2H-AlN, Fe-on-Al substitution, charge +1, spin 2, about C3v symmetry, nucleus: Al with 4 N at 1.87 to 1.95 Å, 3.12 Å from the atom with the most spin, mean of 3 alike by r²SCAN on HSE06 geometries (remark: the isotropic part lacks core polarization) => isotropic ²⁷Al hyperfine coupling a 4.55 MHz, axial ²⁷Al hyperfine coupling b (A∥ = a + 2b) 0.79 MHz
HfC (Fm-3m, no. 225), Sn-on-Hf substitution, chemical potentials bounded by the elemental phases or spontaneous vacancy formation, competing compounds not considered by PBEsol on r²SCAN geometries (remark: not checked against measurements) => solution energy (Hf-rich, Sn from bulk Sn) 5.27 eV, solution energy (C-rich, Sn from bulk Sn) 4.05 eV
CH₃C(CH₂)CH₃ on the mixed aluminum/ruthenium-terminated RuAl (110) surface by RPBE//rev-vdW-DF2 (remark: the same calculation in rev-vdW-DF2 missed its lab check) => adsorption energy (negative if bound) -0.19 eV, formation energy (against CH4(g) and H2(g)) 3.49 eV
(101)-oriented α-cristobalite SiO₂ with 4.9 single surface silanol groups per square nanometer, etch step (*NH)Si(CH3)3 + HCl(g) → *NH2 + SiCl(CH3)3(g) (HCl breaking the last Si-N back bond), 1.63 nm² supercell by r²SCAN+rVV10 (remark: not checked against measurements) => reaction energy (from the separated reactants to the separated products) -0.33 eV, reaction energy (from the separated reactants to the adsorbed products, before desorption) -0.79 eV, desorption energy of the gaseous product 0.46 eV
amorphous gallium zinc oxide with an atomic Ga:Zn ratio of 1:1, O atom (of a hydroxyl; neighbours Ga at 1.89 Å (which has 4 O), Zn at 2.01 Å (4 O), Zn at 2.25 Å (4 O); H at 1.011 Å; 1.01 Å from the defect) at interstitial H (charge +1; as a hydroxyl; nearest metals Ga at 2.3 Å, Zn at 2.4 Å, Zn at 2.5 Å, Ga at 2.7 Å and Ga at 2.8 Å) by r2SCAN meta-GGA (remark: such values missed their lab check; a learned potential made the glass; the sign means little, as η is near 1) => quadrupole coupling C_Q of ¹⁷O 4.32 MHz, field-gradient asymmetry η 0.76
elementary step O₂* → 2O* on Ru(0001) in the presence of 9.8 CO* per nm², 1.02 nm² surface supercell by RPBE//rev-vdW-DF2 => activation barrier from the adsorbed reactant 0.13 eV, reverse activation barrier from the separately adsorbed products 3.28 eV
CH3C(O)2CHC(CH3)O adsorbed on Rh(100) by rev-vdW-DF2 => shortest bond from adsorbate C to surface Rh 2.11 Å, shortest bond from adsorbate O to surface Rh 1.98 Å, longest C-C bond length within the adsorbate 1.54 Å, longest C-O bond length within the adsorbate 1.46 Å
wurtzite ZnO (P6₃mc, no. 186), complex of a Na-on-Zn substitution and a Na-on-Zn substitution, ground-state structure at each charge state q by r2SCAN meta-GGA (remark: the pair may not be bound; not checked against measurements) => lowest principal value of the elastic dipole (positive if it expands the crystal) (charge -2, Fermi level at the valence band top) 7.1 eV, middle principal value of the elastic dipole (positive if it expands the crystal) (charge -2, Fermi level at the valence band top) 9.1 eV, highest principal value of the elastic dipole (positive if it expands the crystal) (charge -2, Fermi level at the valence band top) 9.1 eV
V_As–H complex near the interface of Al₂O₃ with As-terminated GaAs(001), top interface Al₂O₃/GaAs(001) with As termination, no. 1, 0.7 Å on the GaAs side by r2SCAN meta-GGA (remark: one site in one model; the glass itself may hold the carrier; its depth differs with its charge; the same calculation in HSE06 missed its lab check) => transition level above valence band of GaAs (0/-1) 0.46 eV
reaction Mo(cyclo[CCHCHCHCHCH])* → Mo* + cyclo[CCHCHCHCHCH]* on Mo/Si-terminated tetragonal MoSi2(110) by optB88-vdW//rev-vdW-DF2 (remark: the same calculation in rev-vdW-DF2 missed its lab check; DFT didn't follow the whole path) => activation barrier from the adsorbed reactant 1.44 eV
a single In adatom on TiN(111), with a full layer of O in the places of the next N by r²SCAN+rVV10 (remark: an idealized termination) => distance to the nearest O atom (at the easiest hop's saddle) 2.40 Å, height above the clean surface's outermost atom (at the easiest hop's saddle) 1.99 Å, Bader charge (at the easiest hop's saddle) 0.83 e, magnitude of its Hirshfeld spin moment (at the easiest hop's saddle) 0.00 μB
interstitial H in amorphous Sn-Zn oxide (Sn:Zn = 1:1), 155-atom sample no. 5 by HSE06 (relaxed in HSE06) + transition-state theory with r²SCAN prefactors (remark: a learned potential made the glass; the activation energy is too high, to judge by measurements on In-Ga-Zn oxides) => log10 of the defect's diffusivity in cm²/s (charge +1, at 100 °C) -17.7, log10 of the defect's diffusivity in cm²/s (charge +1, at 200 °C) -14.4, log10 of the defect's diffusivity in cm²/s (charge +1, at 300 °C) -12.2, log10 of the defect's diffusivity in cm²/s (charge +1, at 400 °C) -10.6
amorphous In-Ga oxide (In:Ga = 1:2), O atom (bonded to 1 In and 2 Ga; 3.86 Å from the defect) at interstitial H (charge -1; as a hydroxyl; nearest metals Ga at 2.5 Å, Ga at 2.6 Å, In at 2.9 Å, In at 3.1 Å and Ga at 3.3 Å) by r2SCAN meta-GGA (remark: such values missed their lab check; a learned potential made the glass; it may ionize in a larger cell; metals trap two of the electrons, and in HSE06 such forms are almost never as stable as charge +1) => quadrupole coupling C_Q of ¹⁷O 5.26 MHz, field-gradient asymmetry η 0.27
gaseous YCl3(py)⁺, doublet, cation of: trichloro(pyridine)yttrium by ωB97X-D3(BJ) => Hirshfeld charge on the Y atom 0.84 e, least positive Hirshfeld charge on one Cl atom -0.24 e, most positive Hirshfeld charge on one Cl atom -0.02 e, Hirshfeld charge on the pyridine ligand 0.44 e, Hirshfeld spin population on the Y atom 0.01, lowest Hirshfeld spin population on one Cl atom 0.00
Mg-Mo co-doped h-BN-like GaN (6.25% Mg, 2.08% Mo of cation sites), constrained to be planar, 0 GPa, Ga₄₄Mg₃MoN₄₈ quasirandom supercell, single configuration by r²SCAN+rVV10 => effective coordination number of Ga 3.6, mean bond length of Ga 1.946 Å, effective coordination number of Mg 4.1, mean bond length of Mg 2.063 Å, effective coordination number of Mo 3.8, mean bond length of Mo 1.892 Å
diffusion of magnesium along the Σ3 (111)[1-10] symmetrical tilt grain boundary in face-centered cubic aluminum by r2SCAN meta-GGA (remark: this method missed its lab check) => migration barrier of the pair of substitutional Mg and a vacancy on Al sites (along [1-10]) 0.73 eV, migration barrier of the pair of substitutional Mg and a vacancy on Al sites (along [11-2]) 0.73 eV
amorphous indium zinc oxide with an atomic In:Zn ratio of 5:1, O atom (neighbours In at 2.10 Å (which has 5 O), In at 2.12 Å (5 O), In at 2.18 Å (6 O), In at 2.54 Å (6 O)), quenched sample no. 4, free of defects by r²SCAN ΔSCF (remark: not checked against measurements; a learned potential made the glass) => core-level O 1s binding-energy shift (relative to its element's mean in the defect-free film) -0.24 eV
reaction SiH2I2* → SiH2I* + I* on Si-terminated MnP-type RhSi(011) (axes b < a < c) precovered with 4.4 PF3 per nm², 1.58 nm² surface supercell by harmonic transition-state theory on r²SCAN+rVV10//rev-vdW-DF2 (remark: the same calculation in rev-vdW-DF2 missed its lab check on clean surfaces' barriers) => log10 of the forward rate constant in s⁻¹ (200 °C) 0.3, log10 of the forward rate constant in s⁻¹ (300 °C) 2.3, log10 of the forward rate constant in s⁻¹ (400 °C) 3.8, log10 of the backward rate constant in s⁻¹ (300 °C, per site at unit coverages) -2.6, log10 of the reaction probability per collision from the gas (300 °C, if the layer doesn't block it) -11.3
InGaZnO₄ in the amorphous state, O atom (bonded to 2 Ga and 1 Zn; 3.40 Å from the defect) at an O vacancy holding one H (charge -1; as H on metal; the missing O was bonded to 1 In and 2 Ga; nearest metals Ga at 1.7 Å, Ga at 1.8 Å, In at 2.4 Å, Zn at 2.8 Å and Zn at 3.2 Å) by r2SCAN meta-GGA (remark: such values missed their lab check; a learned potential made the glass; metals trap two of the electrons, and in HSE06 such forms are almost never as stable as charge +1) => quadrupole coupling C_Q of ¹⁷O 4.37 MHz, field-gradient asymmetry η 0.22
gas-phase protolysis Ni(tmeda)ClF + HF → Ni(tmeda)F2 + HCl, tmeda: tetramethylethylenediamine by collision-limit rate theory on r²SCAN-D4//ωB97X-D3(BJ) (remark: the same calculation in ωB97M-V missed its lab check on rates; no saddle was found, and the real rate may be far lower) => log10 of an upper bound on the rate constant in cm³ molecule⁻¹ s⁻¹ (100 °C, high-pressure limit) -17.3, log10 of an upper bound on the rate constant in cm³ molecule⁻¹ s⁻¹ (200 °C, high-pressure limit) -15.5, log10 of an upper bound on the rate constant in cm³ molecule⁻¹ s⁻¹ (300 °C, high-pressure limit) -14.4, log10 of an upper bound on the rate constant in cm³ molecule⁻¹ s⁻¹ (400 °C, high-pressure limit) -13.6
intermediate in the aqueous cleavage of the Si-O bond of Si(CH3)2(OH)-OSi(OH)3 (a cluster model of a low-k organosilicate) by HF with HCl, 3 further explicit waters, etchant at 1 mol/L, its parts already together, associative path; at this point: adduct by B3LYP-D4/C-PCM => Si-O distance (bond to the leaving group) 1.661 Å, Si-F distance (new bond) 1.792 Å, angle between the new bond and the bond to the leaving group 92 degrees
MoN (Pnma, no. 62), Be solute, chemical potentials bounded by the elemental phases or spontaneous vacancy formation, competing compounds not considered by PBEsol on r²SCAN geometries (remark: not checked against measurements; the perfect host can distort, which makes this less sure; this route is in doubt) => equilibrium activation energy of diffusion as an interstitial, from its most stable site (Mo-rich) 4.63 eV, equilibrium activation energy of diffusion as an interstitial, from its most stable site (N-rich) 5.70 eV
NiSi2 (Fm-3m), W on Si's site by RPBE (remark: not checked against measurements; the real crystal may never be dilute in its defects; only metastable, as the same atoms are lower as a pair) => formation energy relative to that of W's most stable site (extreme Ni-rich limit, where a native defect costs no energy) 0.74 eV
beta-Si₃N₄, Ag-on-Si substitution, charge 0, spin 3/2, about Cs symmetry, nucleus: N with 2 Si at 1.67 to 1.68 Å and 1 Ag at 2.01 Å, 3.35 Å from the atom with the most spin, mean of 2 alike by r²SCAN on HSE06 geometries => quadrupole coupling eQVzz/h of ¹⁴N -1.96 MHz, net spin on the atom (in its Voronoi cell) 0.298 electrons